Calculated properties

| Compound | Space group | Method | Remark | E_f [eV/atom] |
|---|---|---|---|---|
| InGaPAs | P3m1, no. 156 | PET-OMat-S (machine-learned potential) | - | -0.28 |
| RhCo | P-6m2, no. 187 | vdW-DF-cx | doubtful: it includes the strain energy of another functional's geometry | 0.07 |